Computed values

According to ωB97M-V//PBE0-D3(BJ), gaseous Pt(CH3)2(CO)2 has a spin multiplicity (2S + 1) of the lowest-energy spin state of 1. At the ωB97M-V//ωB97X-D3(BJ) level, gaseous GaMe(NHtBu)⁻ (anion of: (tert-butylamido)(methyl)gallium) shows a spin multiplicity of the lowest electronic state of 1. At the ωB97M-V//ωB97X-D3(BJ) level, gaseous Ni(MeCp)H⁻ (anion of: hydrido(methylcyclopentadienyl)nickel) shows a spin multiplicity of the lowest electronic state of 2. At the ωB97M-V//PBE0-D3(BJ) level, gaseous PbMe2 shows a ground-state spin multiplicity, M = 2S + 1 of 1. At the ωB97M-V//ωB97X-D3(BJ) level, gaseous NiCpF⁺ (cation of: (cyclopentadienyl)fluoronickel) (remark: spin-contaminated) shows a spin multiplicity of the lowest electronic state of 2. At the ωB97M-V//ωB97X-D3(BJ) level, gaseous Ir(CH3O)F5 shows a spin multiplicity M of the ground electronic state of 4. According to ωB97M-V//ωB97X-D3(BJ), gaseous SiH2(NEt2)⁺ (cation of: (diethylamido)dihydridosilicon) has a spin multiplicity of the lowest electronic state of 1. At the ωB97M-V//ωB97X-D3(BJ) level, gaseous Cu(OH)(dmap)⁺ (cation of: (1-dimethylamino-2-propoxo)(hydroxo)copper) (remark: a ground state's spin is unsure; the ion is at best metastable) shows a spin multiplicity of the lowest electronic state of 3. According to ωB97M-V//ωB97X-D3(BJ), gaseous AuBr2⁺ (rearranged, cation of: gold dibromide) (remark: a ground state's spin is unsure; the ion may have a lower form) has a spin multiplicity of the lowest electronic state of 1. According to ωB97M-V//ωB97X-D3(BJ), gaseous Nb(NtBu)Br2⁻ (anion of: dibromo(tert-butylimido)niobium) has a spin multiplicity of the lowest electronic state of 3. According to ωB97M-V//ωB97X-D3(BJ), gaseous Ru(OAc) (name: (acetato)ruthenium) has a spin multiplicity of the lowest electronic state of 4. According to ωB97M-V//PBE0-D3(BJ), gaseous AsCl has a ground-state spin multiplicity, M = 2S + 1 of 3.